First-principles data

Re2SeTe3 (P-1), sheet, 1 layer | rVV10 | conduction band minimum below the vacuum level 3.95 eV
Mg3N2 (Ia-3) | r2SCAN+rVV10 | formation energy -0.96 eV/atom [expt.: formation enthalpy = -460 kJ/mol (298 K)]
Sc2IrCu intermetallic (#225), tungsten substituting for scandium, 1 of 16 replaced | HSEsol | N(E) within ~0.4 eV of EF 0.493 states/eV per atom
strontium carbonate (SrCO3) (#44), boron substituting for carbon, 1 of 8 replaced | LDA | total spin moment per cell 1 μ_B | maximum site-projected spin moment 0.414 μ_B
ZnCa2NSb (#11) | MACE-MPA-0 (machine-learned potential) | formation energy -0.80 eV/atom
iron(II) diphosphate (Fe2P2O7) (#14), (010) facet, 9.8 Å slab | GAM (remark: doubtful: it includes the strain energy of another functional's geometry) | γ_surf 0.43 J/m²
PdTl2F6 (palladium thallium fluoride) (#225) | PBEsol | a-axis lattice constant 8.530 Å
Ti5GeSb2 (I4/mcm), (101) surface, 9.2 Å film | PBEsol | N(E) within ~0.2 eV of EF 1.190 states/eV per atom
AuCu2 (I4/mmm), (110) surface, 6.5 Å film | PBEsol | N(E) within ~0.2 eV of EF 0.286 states/eV per atom
SrAuAs (strontium gold arsenide) (#187) | optPBE-vdW | N(E) within ~0.2 eV of EF 0.133 states/eV per atom
CrMn2Ga intermetallic (#123), (110) facet, 4.0 Å slab | PBEsol (remark: doubtful) | work function 4.81 eV
YLuLa6O2 (yttrium lutetium lanthanum oxide) (#51) | HSE06 | computed bandgap energy 0.00 eV
Ta8RuAlC6 (P-6m2) | HISS | compression modulus 295 GPa
W2Mo9 intermetallic (#12), (001) facet, 10.9 Å slab | LDA | N(E) within ~0.2 eV of EF 0.721 states/eV per atom
double perovskite CoFeLa2O6 (#148) | r²SCAN | maximum site-projected spin moment 3.933 μ_B
tellurium (Te) (#221), (001) facet, 16.2 Å slab | r²SCAN | γ_surf 0.20 J/m²